Calculated properties

PBEsol on HSE06 geometries predicts that Nb on Hf's site in monoclinic HfO2 [P21/c] (charge 0, spin 1/2, about C1 symmetry, nucleus: Hf with 7 O at 2.03 to 2.26 Å, 3.28 Å from the atom with the most spin) has a ∫(ρ↑ − ρ↓) dV over the atom's Voronoi cell of 0.001 electrons.
PBEsol on HSE06 geometries predicts that As on Si's site next to Sc on Si's site in 4H-SiC [P63mc] (4H polytype, charge +1, spin 1/2, on the hexagonal site of Si and the quasi-cubic site of Si, about Cs symmetry, nucleus: Si with 4 C at 1.87 to 1.89 Å, 4.5 Å from the atom with the most spin, mean of 2 alike) has a ∫(ρ↑ − ρ↓) dV over the atom's Voronoi cell of 0.010 electrons.
PBEsol on HSE06 geometries gives Mg on Zr's site next to Ta on Zr's site in monoclinic ZrO2 [P21/c] (charge -2, spin 1/2, about C1 symmetry, nucleus: Zr with 7 O at 2.07 to 2.26 Å, 3.47 Å from the atom with the most spin) a ∫(ρ↑ − ρ↓) dV over the atom's Voronoi cell of 0.034 electrons.
PBEsol on HSE06 geometries gives the Ti_Hf-Y_Hf associate in zircon-type hafnium silicate (charge 0, spin 1/2, about C1 symmetry, nucleus: Y with 8 O at 2.20 to 2.43 Å, part of the defect, 2.33 Å from the atom with the most spin) a ∫(ρ↑ − ρ↓) dV over the atom's Voronoi cell of 0.000 electrons.
HSE06 predicts that Pd on Si's site in zinc-blende SiGe [F-43m] (an ordered alloy, charge -1, spin 1/2, about C1 symmetry, nucleus: Si with 4 Ge at 2.40 to 2.41 Å, 3.99 Å from the atom with the most spin, mean of 2 alike) (remark: not the lowest state that a search found; the ground state is unsure; sensitive to the k-mesh) has a ∫(ρ↑ − ρ↓) dV over the atom's Voronoi cell of 0.031 electrons, a spin-up minus spin-down s occupation in the atom's PAW sphere of 0.003 electrons, an atomic p spin population ρp (PAW sphere) of 0.008 electrons and a d-projected spin magnetization within the atom's PAW sphere of 0.002 electrons.
DD-PBE0 on HSE06 geometries predicts that the W_Hf-V_O associate in HZO (HfZrO4) [Pc, monoclinic] (polar orthorhombic phase, Hf and Zr in alternate (001) planes, charge 0, spin 1, on the O site with 2 Hf and 2 Zr at a mean 2.19 Å, about C1 symmetry, nucleus: Hf with 7 O at 2.05 to 2.25 Å, 3.49 Å from the atom with the most spin) has a ∫(ρ↑ − ρ↓) dV over the atom's Voronoi cell of 0.005 electrons.
HSE06 predicts that N on O's site next to Si on Al's site in θ-Al2O3 [C2/m] (charge +1, spin 1/2, on the Al site with 4 O at a mean 1.77 Å and the O site with 3 Al at a mean 1.79 Å, about C1 symmetry, nucleus: Si with 3 O at 1.64 to 1.67 Å and 1 N at 1.72 Å, part of the defect, 1.72 Å from the atom with the most spin) has a ∫(ρ↑ − ρ↓) dV over the atom's Voronoi cell of 0.007 electrons, a spin-up minus spin-down s occupation in the atom's PAW sphere of -0.004 electrons, an atomic p spin population ρp (PAW sphere) of -0.006 electrons and a d-projected spin magnetization within the atom's PAW sphere of 0.008 electrons.
r2SCAN on HSE06 geometries predicts that In_C in cubic diamond (carbon) (charge 0, spin 1/2, about C3v symmetry, nucleus: C with 3 C at 1.49 to 1.51 Å and 1 In at 1.89 Å, 3.11 Å from the atom with the most spin, mean of 3 alike) has a ∫(ρ↑ − ρ↓) dV over the atom's Voronoi cell of 0.040 electrons.
DD-PBE0 on HSE06 geometries predicts that the Cd_Ga-Zn_Ga associate in gallium phosphide (GaP) (charge -1, spin 1/2, about Cs symmetry, nucleus: Cd with 4 P at 2.48 to 2.55 Å, part of the defect, 2.55 Å from the atom with the most spin) has a ∫(ρ↑ − ρ↓) dV over the atom's Voronoi cell of 0.045 electrons.
r2SCAN on HSE06 geometries predicts that the O_As-Si_As associate in gallium arsenide (GaAs) (charge -1, spin 1/2, about C1 symmetry, nucleus: Ga with 3 As at 2.46 to 2.47 Å, with the most spin) (remark: this charge is never the stable one) has a ∫(ρ↑ − ρ↓) dV over the atom's Voronoi cell of 0.387 electrons.
DD-PBE0 on HSE06 geometries gives the Sb_Si-Te_Si associate in silicon (Si) (charge 0, spin 1/2, about C3v symmetry, nucleus: Si with 4 Si at 2.36 Å, 4.46 Å from the atom with the most spin, mean of 3 alike) (remark: the cell is far too small for this state) a ∫(ρ↑ − ρ↓) dV over the atom's Voronoi cell of 0.003 electrons.
r2SCAN on HSE06 geometries gives Pd on Si's site in β-Si3N4 [P63/m] (charge -1, spin 3/2, about Cs symmetry, nucleus: Si with 4 N at 1.68 to 1.75 Å, 2.96 Å from the atom with the most spin) (remark: the ground state is unsure) a ∫(ρ↑ − ρ↓) dV over the atom's Voronoi cell of 0.011 electrons.
r2SCAN on HSE06 geometries predicts that Mo_Ga in monoclinic gallium oxide (charge +1, spin 1, on the Ga site with 6 O at a mean 2.00 Å, about C1 symmetry, nucleus: Mo with 6 O at 1.94 to 2.11 Å, part of the defect and with the most spin) has a ∫(ρ↑ − ρ↓) dV over the atom's Voronoi cell of 1.601 electrons.
DD-PBE0 on HSE06 geometries predicts that Cd_Ge in germanium (Ge) (at the measured lattice, charge -1, spin 1/2, about Cs symmetry, nucleus: Ge with 4 Ge at 2.45 Å, 3.93 Å from the atom with the most spin, mean of 2 alike) (remark: probably depends on the cell's size; sensitive to the k-mesh) has a ∫(ρ↑ − ρ↓) dV over the atom's Voronoi cell of 0.029 electrons.
r2SCAN on HSE06 geometries gives Cr on La's site in hexagonal La2O3 [P-3m1] (charge +1, spin 1, about C3v symmetry, nucleus: La with 7 O at 2.36 to 2.67 Å, 3.98 Å from the atom with the most spin, mean of 6 alike) a ∫(ρ↑ − ρ↓) dV over the atom's Voronoi cell of 0.001 electrons.
r2SCAN on HSE06 geometries predicts that La on Zr's site next to La on Zr's site in ZrSiO4 [I41/amd] (charge +2, spin 2, about C2 symmetry, nucleus: Si with 4 O at 1.60 to 1.65 Å, 1.65 Å from the atom with the most spin, mean of 2 alike) (remark: the defect's images may have set the spin's place) has a ∫(ρ↑ − ρ↓) dV over the atom's Voronoi cell of -0.011 electrons.
DD-PBE0 on HSE06 geometries gives the S_O-O_i associate in quartz (silica) [P3221, trigonal] (charge -1, spin 1/2, about C1 symmetry, nucleus: Si with 4 O at 1.59 to 1.64 Å, 2.89 Å from the atom with the most spin) (remark: this charge is never the stable one) a ∫(ρ↑ − ρ↓) dV over the atom's Voronoi cell of -0.005 electrons.